First-principles data

thallium iron oxide TlFeO2 (P21) by r2SCAN+U -> cell volume per atom 18 Å³/atom